Q: What does HSE06 ΔSCF give for an O atom (bonded to 3 Al at 1.78 to 1.88 Å; 5.8 Å into the amorphous Al2O3 from the interface) in a stack of amorphous Al₂O₃ layer on the ZnO(112̄0) substrate (remark: atoms' shifts narrowly missed their lab check; one small model of the interface; includes this model's interface dipole)?
A: The core-level O 1s binding-energy shift (relative to the mean line inside the ZnO) is 0.47 eV.

Q: What does LAK ΔSCF on r2SCAN geometries give for an O atom (of a hydroxyl; neighbours Zn at 2.03 Å (which has 6 O), In at 2.16 Å (5 O); H at 0.968 Å; 0.97 Å from the defect) at interstitial H (charge -1; as a hydroxyl; nearest metals Zn at 2.5 Å, In at 2.6 Å, In at 2.6 Å, Ga at 2.7 Å and Zn at 2.9 Å) in a-In–Ga–Zn–O with cation ratio In:Ga:Zn = 5:1:6 (remark: a learned potential made the glass; it may ionize in a larger cell; metals trap two of the electrons, and in HSE06 such forms are almost never as stable as charge +1; without the cell's charged background, about 0.2 eV higher per unit of positive charge)?
A: The core-level O 1s binding-energy shift (relative to its element's mean in the defect-free film) is 0.63 eV.

Q: What does HSE06 ΔSCF give for an O atom (bonded to 1 O at 1.42 Å and 2 Hf at 2.03 to 2.16 Å; bonded to the added O; 0.1 Å into the orthorhombic HfO2 from the interface) at interstitial O (charge 0; 1.3 Å into the amorphous SiO2 from the interface) in a stack of amorphous SiO₂ with an orthorhombic HfO₂(100) overlayer (remark: atoms' shifts narrowly missed their lab check; one small model of the interface)?
A: The core-level O 1s binding-energy shift (relative to the mean line inside the orthorhombic HfO2 without the defect) is 2.75 eV.

Task: estimate the r2SCAN ΔSCF result for an O atom (of a hydroxyl; neighbours In at 2.20 Å (which has 6 O), Zn at 2.23 Å (4 O), In at 2.33 Å (6 O); H at 0.974 Å; 0.97 Å from the defect) at interstitial H (charge +1; as a hydroxyl; nearest metals In at 2.6 Å, Zn at 2.6 Å, In at 2.7 Å, In at 2.8 Å and Ga at 3.2 Å) in a-In–Ga–Zn–O with cation ratio In:Ga:Zn = 4:1:1 (remark: a learned potential made the glass; without the cell's charged background, about 0.2 eV higher per unit of positive charge).
Answer: core-level O 1s binding-energy shift (relative to its element's mean in the defect-free film) 2.07 eV